Compound & Symmetry & Theory & Result \\
\hline
Ge$_{3}$Si$_{7}$ & Imm2, orthorhombic & PET-OMat-S (machine-learned potential) & shear modulus (Hill average) 55.43 GPa; Young's modulus (Hill average) 134.2 GPa \\
PbSi$_{3}$Sn$_{4}$ & Cm, monoclinic & PET-OMat-S (machine-learned potential) & shear modulus (Hill average) 26.51 GPa; Young's modulus (Hill average) 66.16 GPa; highest zone-centre vibration of the computed cell 323.5 cm⁻¹; energy of mixing from SiSn and PbSn in the Cm structure 62.60 meV/atom \\
Cd$_{2}$Au$_{3}$ & C2/m, monoclinic & SevenNet-0 (machine-learned potential) & shear modulus (Hill average) 7.49 GPa; Young's modulus (Hill average) 21.86 GPa \\
Pb$_{3}$HgCd$_{2}$Ni$_{6}$ & P$\bar{6}$m2, hexagonal & PET-OMat-S (machine-learned potential) & shear modulus (Hill average) 39.03 GPa; Young's modulus (Hill average) 102.9 GPa; elastic constant C11 158.8 GPa; elastic constant C12 75.17 GPa; elastic constant C13 55.85 GPa; elastic constant C33 157.6 GPa \\